DFT results

Within HSE06, a Si DB (three Si back bonds) with the DB atom replaced by N near the Al₂O₃/Si(001) interface (bottom interface Si(001)/Al₂O₃, no. 2, 0.6 Å on the Si side) (remark: one site in one model; not checked against measurements) is found to have a passivation reaction energy (negative if exothermic) exchanging atoms with N2 molecules and Si (Fermi level at mid-gap of Si) of -0.91 eV.